Calculated properties

## C6H10N3O6PZn (P-1)
r²SCAN+rVV10 results
effective mass of holes in a direction inclined at 2° to [10−1]: 9.3 m_0
hole effective mass mh* at 22° from [100]: 41 m_0

## Rb2DyYS4 (P2/m)
r²SCAN+rVV10 results
hole effective mass along [010]: 0.64 m_0
hole eff. mass (a direction): 0.64 m_0
hole effective mass mh* normal to the (001) plane: 4.4 m_0

## Ba3Si6O12N2 (P-3)
r2SCAN meta-GGA results
ab-plane hole mass: 3.5 m_0
effective hole mass along the crystallographic c axis: 2.4 m_0

## C12H8Cl2O9Pb2S2 (P-1)
r²SCAN+rVV10 results
effective mass of holes in a direction inclined at 10° to [101]: 1.9 m_0
mh* (23° from b): 8.3 m_0
effective mass of holes at 20° to the bc-plane normal: 17 m_0

## C6H6N6S (P21/c)
r²SCAN+rVV10 results
hole effective mass along [010]: 7.8 m_0
effective hole mass along the crystallographic c axis: 45 m_0

## FrGeH3 (Pmn21)
r²SCAN+rVV10 results
effective hole mass along the crystallographic c axis: 0.33 m_0
hole effective mass along [010]: 0.57 m_0
hole eff. mass (a direction): 0.77 m_0

## C15H12AgF3N4O3S (P-1)
r²SCAN+rVV10 results
hole eff. mass (13° from ab-plane normal): 3.3 m_0

## CsSc(HPO4)2 (P21/c)
r2SCAN meta-GGA results
hole eff. mass (a direction): 2.9 m_0
hole effective mass mh* normal to the (001) plane: 24 m_0
hole effective mass along [010]: 28 m_0

## KCuF6 (R-3m)
r2SCAN meta-GGA results
ab-plane hole mass: 6.6 m_0
effective hole mass along the crystallographic c axis: 3.9 m_0

## MgHgSe2 (P3m1)
r²SCAN+rVV10 results
ab-plane hole mass: 0.65 m_0
effective hole mass along the crystallographic c axis: 3.5 m_0

## Cs2TlZn2F7 (I4/mmm)
r2SCAN meta-GGA results
ab-plane hole mass: 1.6 m_0

## NaCrU2O8 (Cmmm)
r²SCAN+U results
hole eff. mass (a direction): 1.9 m_0
hole effective mass along [010]: 3.1 m_0
effective hole mass along the crystallographic c axis: 6.7 m_0

## C14H12BF2NO2 (Cc)
r²SCAN+rVV10 results
valence-band hole effective mass at an angle of 5° to c: 2.9 m_0
effective mass of holes at 5° to the bc-plane normal: 28 m_0

## (C4H8O2S2)(C4H6O4) (P-1)
r²SCAN+rVV10 results
hole effective mass mh* at 3° from [100]: 4.4 m_0
hole eff. mass (3° from ab-plane normal): 17 m_0
effective mass of holes at 4° to the ac-plane normal: 48 m_0

## YNbIr2Sb2 (Pmn21)
r2SCAN meta-GGA results
hole eff. mass (a direction): 0.35 m_0
effective hole mass along the crystallographic c axis: 0.78 m_0

## Fr2NaAs (P63/mmc)
r²SCAN+rVV10 results
ab-plane hole mass: 1.9 m_0
effective hole mass along the crystallographic c axis: 38 m_0

## Cr2Ti4O11 (P-1)
r²SCAN+U results
hole effective mass along [010]: 11 m_0

## C12H24N10O8Zn (P-1)
r²SCAN+rVV10 results
mh* (19° from b): 0.72 m_0
effective mass of holes in a direction inclined at 19° to [1−10]: 2.6 m_0

## Ba5AlIr2O11 (Pnma)
r2SCAN meta-GGA results
hole effective mass along [010]: 2.0 m_0
effective hole mass along the crystallographic c axis: 5.8 m_0
hole eff. mass (a direction): 11 m_0

## C10H7O5W (P-1)
r²SCAN+rVV10 results
effective mass of holes in a direction inclined at 3° to [01−1]: 1.5 m_0
effective mass of holes in a direction inclined at 5° to [011]: 17 m_0

## GaSnCl3 (R-3)
r²SCAN+rVV10 results
ab-plane hole mass: 4.6 m_0
effective hole mass along the crystallographic c axis: 4.5 m_0

## Pb2HgCrO6 (P-1)
r²SCAN+rVV10 results
valence-band hole effective mass at an angle of 15° to c: 1.9 m_0
hole effective mass mh* at 5° from [100]: 2.5 m_0
effective mass of holes at 15° to the ac-plane normal: 7.1 m_0

## CaLaAuSe3 (Cmcm)
r²SCAN+rVV10 results
effective hole mass along the crystallographic c axis: 0.60 m_0
hole eff. mass (a direction): 1.1 m_0
hole effective mass along [010]: 2.0 m_0

## Ba2PbYbO6 (P-1)
r2SCAN meta-GGA results
hole eff. mass (2° from ab-plane normal): 2.0 m_0
hole effective mass mh* at 14° from [100]: 3.8 m_0
mh* (14° from b): 4.6 m_0

## NaHgBrF2 (P21/m)
r²SCAN+rVV10 results
effective mass of holes at 7° to the bc-plane normal: 2.2 m_0
hole effective mass along [010]: 4.2 m_0
valence-band hole effective mass at an angle of 7° to c: 13 m_0

## SnSO4 (P21/c)
r2SCAN meta-GGA results
valence-band hole effective mass at an angle of 17° to c: 2.7 m_0
effective mass of holes at 17° to the bc-plane normal: 5.5 m_0
hole effective mass along [010]: 12 m_0

## CoRh2TiO6 (R3)
r²SCAN+U results
ab-plane hole mass: 4.5 m_0
effective hole mass along the crystallographic c axis: 2.3 m_0

## Tl3In3CrBr8 (C2/m)
r²SCAN+U+rVV10 results
valence-band hole effective mass at an angle of 7° to c: 0.41 m_0
hole effective mass along [010]: 0.43 m_0
effective mass of holes at 7° to the bc-plane normal: 0.89 m_0

## Na2AcPuSe4 (P2/m)
r²SCAN+rVV10 results
valence-band hole effective mass at an angle of 5° to c: 3.4 m_0
hole effective mass along [010]: 6.3 m_0
effective mass of holes at 5° to the bc-plane normal: 20 m_0

## AgAlSiS4 (I-4)
r2SCAN meta-GGA results
ab-plane hole mass: 2.0 m_0
effective hole mass along the crystallographic c axis: 3.2 m_0

## Pr2(I2O6)(IO3)4 (P21/c)
r2SCAN meta-GGA results
effective mass of holes in a direction inclined at 18° to [10−1]: 3.8 m_0
effective mass of holes in a direction inclined at 19° to [101]: 7.9 m_0
hole effective mass along [010]: 8.0 m_0

## GaAlO3 (Pna21)
r2SCAN meta-GGA results
effective hole mass along the crystallographic c axis: 4.5 m_0
hole eff. mass (a direction): 15 m_0
hole effective mass along [010]: 24 m_0